Simulation summary

DFT (r2SCAN) predicts that Al on the Ga site complexed with a N self-interstitial (Al(Ga)–N(i)) in wurtzite gallium nitride (charge +3, C3v symmetry, atom: the defect's N, with 1 N and 1 Al as neighbours) has an on-site force constant (stiffest axis, with all other atoms held) of 124.2 eV/Å², an on-site force constant (middle axis, with all other atoms held) of 6.07 eV/Å² and an on-site force constant (softest axis, with all other atoms held) of 6.00 eV/Å². ωB97M-V//r2SCAN+rVV10 gives a neutral N atom on P's site in H-covered GaP(001)-2×2 (one H on each dimer, 1.18 nm² cell) (remark: r2SCAN+rVV10 missed its lab check) a segregation energy from the ninth atomic layer to the top atomic layer (a covered site) (negative if favourable) of -0.40 eV, a segregation energy from the ninth atomic layer to the top atomic layer (a threefold site next to one anion) (negative if favourable) of -0.14 eV, a segregation energy from the ninth atomic layer to the third atomic layer (negative if favourable) of -0.70 eV, a segregation energy from the ninth atomic layer to the fifth atomic layer (negative if favourable) of -0.03 eV and a segregation energy from the ninth atomic layer to the seventh atomic layer (negative if favourable) of -0.17 eV. r2SCAN+rVV10 on r2SCAN geometries gives an additional rhodium atom in the amorphous Si2N2O matrix (mean over cells' lowest sites) (remark: not checked against measurements; a learned potential made the glass; the guest binds to a flaw of the glass in some cells; inside a band) a transition level above valence band (+3/+2) of -1.17 eV. DFT (r2SCAN) gives a Si dangling bond (backed by two Si and one Ge, a model of the Pb1 centre) with B in place of the Si near the interface of SiO2 on strained Si0.75Ge0.25(001), lattice-matched in-plane to Si (1.0 Å into the Si0.75Ge0.25 from interface 1) (remark: one site in one model; shallow levels aren't counted) a stable charge across the gap of Si0.75Ge0.25 of 0.00 e. LC-ωPBE-D3(BJ)/SMD//B3LYP-D4 predicts that aqueous Si-N bond scission in Si(NH2)3-NHSiH3 (a cluster representing silicon nitride) by H3PO4 in the presence of H3O⁺ (3 further explicit waters, etchant at 1 mol/L, its parts already together, associative path) (remark: this method missed its lab check) has a Gibbs energy of the reactant complex relative to the separated reactants (25 °C) of -45.8 kJ/mol, a Gibbs energy of the first transition state relative to the separated reactants (Si-O forms, 25 °C) of -30.0 kJ/mol and a Gibbs energy of the third transition state relative to the separated reactants (Si-O forms, 25 °C) of -81.7 kJ/mol. DD-r2SCAN predicts that Nb on the Hf site complexed with an interstitial H atom (Nb(Hf)–H(i)) in baddeleyite-type hafnia (net spin 0 μB at charge +2 and 1 μB at charge +1, in a metastable form at charge +1) (remark: the pair isn't bound at some charges; from an extrapolated curve; such barriers missed their lab check, and real ones can be far lower) has a classical capture barrier from the configuration-coordinate curves (electron capture at charge +2) of 0.77 eV. PBEsol ΔSCF on r2SCAN+rVV10 geometries gives a C atom (bonded to H and 2 C) of intact adsorbed hexafluoroacetylacetone (enol) on bare InP(110) (coverage 0.68 per nm²) (remark: not checked against measurements) a core-level C 1s binding-energy shift (relative to C bonded to H and 2 C in gaseous Hhfac) of -2.71 eV. r2SCAN+rVV10 gives wurtzite GaN with Li on 8.33% of the cation sites and Zr on 16.7% of the cation sites (stress-free, one quasi-random Ga36Zr8Li4N48 cell) a mean Bader charge of Ga of 1.65 e, a mean Bader charge of Zr of 2.30 e, a mean Bader charge of Li of 0.88 e and a mean Bader charge of N of -1.69 e. r2SCAN with half a core hole gives an O atom (neighbours In at 2.08 Å (which has 6 O), In at 2.13 Å (5 O), In at 2.14 Å (6 O)) in amorphous In-Ga-Zn oxide (In:Ga:Zn = 2:3:1) (defect-free, quenched sample 1, 1 eV broadening, energy scale calibrated to ZnO's measured peak) (remark: not checked against measurements; a learned potential made the glass) a peak cross-section of the O K-edge absorption (1st of 3 peaks) of 0.96 Mb, a peak cross-section of the O K-edge absorption (2nd of 3 peaks) of 0.76 Mb and a peak cross-section of the O K-edge absorption (3rd of 3 peaks) of 0.77 Mb. DFT (r2SCAN) predicts that an O atom (bonded to 3 Ga; 3.72 Å from the defect) at interstitial H (charge +1; as a hydroxyl; nearest metals Ga at 2.4 Å, Ga at 2.7 Å, Ga at 3.1 Å, Ga at 3.3 Å and Ga at 3.3 Å) in Ga2O3 (amorphous) (remark: not checked against measurements; a learned potential made the glass; without the cell's charged background, about 0.2 eV higher per unit of positive charge; with the core hole its sign may differ) has an initial-state O 1s binding-energy shift (relative to its element's mean in the defect-free film) of -0.01 eV and an initial-state O 1s binding-energy shift (relative to the same atom without the defect) of 0.29 eV. ωB97M-V/C-PCM//B3LYP-D4 gives the aqueous cleavage of the Si-Ge bond of Si(OH)2F-GeH3 (a cluster model of SiGe) by water (3 further explicit waters, in pure water, associative path) (remark: this method missed its lab check; ωB97M-V's barriers for Ge and SiGe are far above those from measured etch rates) a Gibbs energy barrier at 25 °C (largest rise from the reactants or any minimum reached first) of 78.7 kJ/mol and a log10 of the Eyring rate per bond in s⁻¹ (25 °C, in pure water) of -1.0. r2SCAN-D4/SMD//B3LYP-D4 with no outer waters predicts that the aqueous equilibrium [WO4]²⁻ + C2H6O2 ⇌ [WO3(C2H4O2)(H2O)]²⁻ (ligand, in any protonation state: ethylene glycol) (remark: not checked against measurements, and ωB97M-V/SMD's mean absolute error on binding constants is 9.3 log units) has a log10 of the equilibrium constant at 25 °C of -5.1. DFT (r2SCAN) predicts that O vacancy with added H near the amorphous HfO2/amorphous InGaZnO4 interface (1.1 Å into the amorphous HfO2 from interface 1) (remark: one site in one model; the passivant doesn't stay bonded at the defect; this method missed its lab check) has a harmonic O-H stretch wavenumber (charge state +3) of 2568 cm-1 and a harmonic O-D stretch wavenumber (charge state +3) of 1870 cm-1. hybrid DFT (HSE06) gives P21/c HfO2 with 3.12% of the cations replaced by Y and 3.12% by P (stress-free, one quasi-random Hf30YPO64 cell) (remark: not checked against measurements) a shortest edge of the pseudocubic cell of 5.142 Å, a middle edge of the pseudocubic cell of 5.170 Å and a longest edge of the pseudocubic cell of 5.351 Å. HSE06 ΔSCF on r2SCAN geometries gives a Zn atom (neighbours O at 1.93, 1.99, 2.01 and 2.05 Å; nearest metal Zn at 3.16 Å; 2.34 Å from the defect) at interstitial H (charge +1; as a hydroxyl; nearest metals Zn at 2.3 Å, Ga at 2.6 Å, Ga at 2.6 Å, Zn at 2.6 Å and Zn at 2.7 Å) in amorphous Ga-Zn oxide (Ga:Zn = 1:1) (remark: not checked against measurements; a learned potential made the glass; without the cell's charged background, about 0.2 eV higher per unit of positive charge) a core-level Zn 2p binding-energy shift (relative to its element's mean in the defect-free film) of 0.73 eV. r2SCAN+rVV10 + transition-state theory with a kT/h prefactor gives a host O atom near the a-Al2O3/SnO(001) interface (3.8 Å into the amorphous Al2O3 from interface 2, total charge +1, reaction: O-H → H on another O, sought towards the channel's middle) (remark: one path at one site in one model; not checked against measurements) a log10 of the zero-point-corrected forward rate per second (at 125 °C) of 1.2, a log10 of the zero-point-corrected forward rate per second (at 400 °C) of 6.2, a log10 of the zero-point-corrected reverse rate per second (at 125 °C) of -2.5 and a log10 of the zero-point-corrected reverse rate per second (at 400 °C) of 4.0. DFT (r2SCAN) gives a free-standing (110) nanofilm (thickness 2.33 nm) of cubic AlOs [Pm-3m] (11 atomic layers) (remark: this method missed its lab check on elements' work functions) a work function of 4.88 eV. r2SCAN+rVV10 predicts that a C atom (in C5H12CuNO; bonded to 3 H and N; 1.3 Å above the adsorbate-free surface's top heavy atom) of the adsorbed product of the step O-H* + Cu(dmap)2 → O-Cu(dmap)* + Hdmap (dmap = 1-dimethylamino-2-propoxo) on α-cristobalite SiO2(101) surface with 4.9 single silanol groups per nm² (coverage 0.61 per nm²) (remark: the product may have lower forms) has a shortest bond length C-H of 1.09 Å, a longest bond length C-H of 1.10 Å and a bond length C-N of 1.47 Å. transition-state theory with Eckart tunneling on ωB97M-V//ωB97X-D3(BJ) predicts that the gas-phase ligand exchange Pt(CH3)3Cp + AlCl3 → Pt(CH3)2CpCl + Al(CH3)Cl2 (remark: not checked against measurements; a lower saddle may exist) has a log10 of the rate constant in cm³ molecule⁻¹ s⁻¹ (100 °C, high-pressure limit) of -26.1, a log10 of the rate constant in cm³ molecule⁻¹ s⁻¹ (200 °C, high-pressure limit) of -23.9, a log10 of the rate constant in cm³ molecule⁻¹ s⁻¹ (300 °C, high-pressure limit) of -22.4 and a log10 of the rate constant in cm³ molecule⁻¹ s⁻¹ (400 °C, high-pressure limit) of -21.4. PBEsol on r2SCAN+rVV10 geometries predicts that a shorted thin-film capacitor of wurtzite-structured Ga0.67Sc0.33N(0001) with Ru-terminated RuAl(001) as top and bottom electrodes (8 cation planes thick, ordered alloy with zigzag chains of the rarer cation, CsCl-type RuAl strained to fit the film, single domain) (remark: the same calculation in r2SCAN+rVV10 missed its lab check; an interface reacted; includes any change in the interface's bonding) has a change in the electron barrier on polarization switching (pointing away from the electrode minus toward it) of 0.52 eV. LAK on r2SCAN geometries gives an O atom (bonded to 1 Ga and 2 Zn at 1.81 to 1.95 Å) in amorphous GaZnO_x (Ga/Zn = 1/2) (defect-free, quenched sample 3) (remark: such values missed their lab check; a learned potential made the glass) a quadrupole coupling C_Q of ¹⁷O of 5.00 MHz. RPBE gives interfacial diffusion of Hf at the Ru(0001)/TiN(111) coincidence interface with Ti-terminated TiN (matched at 16:13 surface cells, rotated by 13.9°, TiN strained by 0.3% and 0.3%) (remark: the same calculation in r2SCAN missed its lab check; an idealized interface) an activation energy including any defect formation (along [2-1-10]) of 3.71 eV, an activation energy including any defect formation (along [01-10]) of 3.71 eV, an activation energy in the easiest direction minus the bulk's of -0.80 eV and an activation energy in the easiest direction minus the bulk's, plus the segregation energy of -1.06 eV. r2SCAN on r2SCAN+rVV10 geometries gives intact adsorbed acetylacetone (enol) on AlN(0001), with three F for every four top Al atoms (coverage 1.00 per nm²) (remark: the slab has an unscreened polarization field; a bond of the surface opens) a shift of the vacuum level by the adsorbate (relative to the adsorbate-free surface) of -0.65 eV. hybrid DFT (HSE06) gives oxygen vacancy with 2 incorporated fluorine atoms near the interface of monoclinic HfO2(001) on amorphous SiO2 (1.5 Å into the monoclinic HfO2 from interface 1) (remark: one site in one model; this method missed its lab check) a transition level above valence band of monoclinic HfO2 (0/-1) of 5.61 eV.